{"compound": "La2Rh3Au", "space_group": "#166", "method": "HSE", "computed band gap [eV]": 0.00}
{"compound": "Ni3Sb", "space_group": "#139", "method": "HSE", "computed band gap [eV]": 0.00}
{"compound": "Be2Zn2TeSe3", "space_group": "#6", "system": "biaxially strained by +2% in the (100) plane", "method": "HSE", "computed band gap [eV]": 2.28}
{"compound": "Zn2Sn2As3Sb", "space_group": "#5", "method": "HSE", "computed band gap [eV]": 0.48}
{"compound": "Ga2SiTe", "space_group": "#122", "system": "ε_[001] = -2%, uniaxial", "method": "r²SCAN", "computed band gap [eV]": 1.01}
{"compound": "Al3PAs2", "space_group": "#156", "system": "6 GPa", "method": "RS-DDH", "computed band gap [eV]": 1.90}
{"compound": "TiW", "space_group": "#25", "method": "HSE", "computed band gap [eV]": 0.00}
{"compound": "Ti3Pd5", "space_group": "#123", "system": "biaxially strained by -1.5% in the (001) plane", "method": "HISS", "computed band gap [eV]": 0.00}